DFT results

PET-OMAD-S (machine-learned potential) predicts that ordered Rb₀.₅Li₀.₅Br (space group Immm, no. 71) has a bulk modulus of 17 GPa.
mBEEF predicts that the Sc_{Hf} defect in Hf₂TiInC (space group P2/m, no. 10) (1 in 12) has a density of states within about 0.4 eV of the Fermi level of 0.633 states/eV per atom.
PET-OMat-S (machine-learned potential) predicts that the Hf_{As}⁰ defect (next to 2 Hf, 4 Pd and 2 Ti) in Hf₂TiPd₄As₄ (space group P1, no. 1) (33-atom cell, from the pure elements) has a formation energy of 0.50 eV.
PBEsol predicts that a (11-20) film of Mo2C (about 10 Å thick, with W for the outermost Mo) has a mean distance to the nearest neighbour of 2.066 Å, a height between the outermost atoms of 9.003 Å and a distance from a replaced site to the nearest atom of the rest of the film of 1.994 Å.
r2SCAN gives TiHf₂NbO₈ (space group Cmm2, no. 35) a lattice constant a of 6.712 Å, a lattice constant b of 6.777 Å and a lattice constant c of 6.289 Å.
PBEsol predicts that ordered In₀.₅Al₀.₅S (space group C2, no. 5) has a formation energy of -0.75 eV per atom.
HSE06 predicts that the (112̄0) facet of Ir (iridium) (space group R3̄m, no. 166) (10.8 Å film) has a work function of 4.88 eV. As measured, Ir (fcc, Fm-3m) has a work function of 5.27 eV.
r2SCAN predicts that the (001) surface of SrIr4Ga2Ge4 (space group I-42m) (8.9 Å film) has a theoretical band gap of 0.00 eV.
PBEsol predicts that the V_{Al}⁰ defect in Ba₂Au₃Zn₄Al (space group P4̄m2, no. 115) (40-atom cell) has a density of states within about 0.4 eV of the Fermi level of 0.507 states/eV per atom.
r2SCAN gives the (112̄0) B₄PAsSb₂ surface (space group R3m, no. 160) (3.5 Å film) a theoretical smallest direct gap of 1.630 eV.
HISS gives the (010) Ni₃Cu surface (space group C2/m, no. 12) (7.4 Å film) a theoretical band gap of 0.00 eV.
r2SCAN predicts that La3MoO6 (space group R-3) (remark: not the ground state) has a largest spin moment on one atom of 2.014 μB.
HSE06 predicts that the Rh_{Zn} defect in Cu₂ZnSnS₄ (CZTS) (space group I4̄2m, no. 121) (1 in 4) (remark: doubtful: the result may owe much to the strain of another method's geometry) has a theoretical gap between filled and empty levels of 0.000 eV, a net spin moment of the cell of 1 μB and a largest spin moment on one atom of 0.613 μB.
r2SCAN gives AlB2P2As (space group C2) a hole mass (harmonic mean over directions) of 0.265 m_e.
PET-OMat-S (machine-learned potential) gives the (001) surface of Al2VO5 (space group Cmcm) (4.8 Å film) a surface energy of 1.54 J/m².
HSE06 gives Pt substituting for Pd in ThPdPb (space group F-43m) (1 in 8) a theoretical widest gap near the Fermi level of 0.432 eV and a theoretical gap between filled and empty levels of 0.432 eV.